DFT results

InAl₇N₈ (space group Cm), As-for-Al substitution, ordered compound, not a random alloy, Wyckoff site 2a, 4 × N at d_avg = 1.91 Å, Δμi = 0 for every element i (relative to the pure element)
functional: HSE06 hybrid DFT
remark: not checked against measurements
formation energy with the Fermi level at midgap: 4.95 eV
equilibrium charge state for a mid-gap Fermi level: 2 e
formation energy (charge +2, Fermi level at VBM): 0.40 eV
formation energy (charge 0, Fermi level at VBM): 6.05 eV
formation energy (charge -1, Fermi level at VBM): 10.24 eV
formation energy (charge -2, Fermi level at VBM): 14.46 eV

Ta3N5 (space group Cmcm), Hf on Ta's site, on the 4c site with 6 N neighbours at a mean 2.08 Å, with the pure elements as reservoirs
functional: rev-vdW-DF2 with HSE06 band edges
remark: not checked against measurements
formation energy with the Fermi level at midgap: -0.62 eV
equilibrium charge state for a mid-gap Fermi level: -1 e

3R-moly disulfide (space group R3m), Ti-for-Mo substitution, chemical potentials referenced to the elemental phases
functional: r²SCAN+rVV10 with HSE06 band edges
remark: not checked against measurements
formation energy with the Fermi level at midgap: -0.99 eV
equilibrium charge state for a mid-gap Fermi level: -1 e

β-MoSi2 (space group P6222), interstitial F, with the pure elements as reservoirs
functional: rev-vdW-DF2 with HSE06 band edges
remark: an unsure finite-size correction; a lower state may be missing; not checked against measurements
formation energy with the Fermi level at midgap: 2.01 eV
equilibrium charge state for a mid-gap Fermi level: -1 e

h-BN (space group P63/mmc), As on N's site, with the pure elements as reservoirs
functional: HSE06 hybrid DFT
remark: not checked against measurements
formation energy with the Fermi level at midgap: 6.79 eV
equilibrium charge state for a mid-gap Fermi level: 0.00 e
formation energy (charge +1, Fermi level at VBM): 6.19 eV
formation energy (charge 0, Fermi level at VBM): 6.79 eV
formation energy (charge -1, Fermi level at VBM): 11.77 eV

B₄C (tetraboron carbide) (space group Cm), Sb-for-C substitution, Wyckoff 2a site with 6 B neighbours, mean distance 1.74 Å, chemical potentials set to the elemental phases
functional: rev-vdW-DF2 with HSE06 band edges
remark: not converged with the cell's size; not checked against measurements
formation energy with the Fermi level at midgap: 6.45 eV
equilibrium charge state for a mid-gap Fermi level: 1 e

zinc-blende CdS (space group F-43m), Ge on S's site, with the pure elements as reservoirs
functional: r²SCAN with HSE06 band edges
remark: not checked against measurements
formation energy with the Fermi level at midgap: 4.04 eV
equilibrium charge state for a mid-gap Fermi level: 0.00 e

rutile titanium(IV) oxide, C-for-Ti substitution, chemical potentials referenced to the elemental phases
functional: rev-vdW-DF2 with HSE06 band edges
remark: not checked against measurements
formation energy with the Fermi level at midgap: 6.61 eV
equilibrium charge state for a mid-gap Fermi level: 0.00 e

elemental silicon-I, Co in an interstitial position, chemical potentials referenced to the elemental phases
functional: HSE06 hybrid DFT
remark: a lower state may be missing; a hybrid suits this metal reservoir poorly; not checked against measurements
formation energy with the Fermi level at midgap: 0.80 eV
equilibrium charge state for a mid-gap Fermi level: 1 e
formation energy (charge +1, Fermi level at VBM): 0.23 eV
formation energy (charge 0, Fermi level at VBM): 1.34 eV

alpha-trisilicon tetranitride, Ir-for-Si substitution, substitutional on Wyckoff site 6c, surrounded by 4 nitrogen atoms at a mean 1.74 Å, atoms taken from and returned to the pure elements
functional: rev-vdW-DF2 with HSE06 band edges
remark: not checked against measurements
formation energy with the Fermi level at midgap: 7.30 eV
equilibrium charge state for a mid-gap Fermi level: 0.00 e

fluorite calcium difluoride, Cl-for-F substitution, chemical potentials referenced to the elemental phases
functional: r²SCAN with HSE06 band edges
remark: not checked against measurements
formation energy with the Fermi level at midgap: 3.63 eV
equilibrium charge state for a mid-gap Fermi level: 0.00 e

GeAsSe (space group Pnna), H in an interstitial position, chemical potentials referenced to the elemental phases
functional: rev-vdW-DF2 with HSE06 band edges
remark: a lower state may be missing; not checked against measurements
formation energy with the Fermi level at midgap: 0.69 eV
equilibrium charge state for a mid-gap Fermi level: 1 e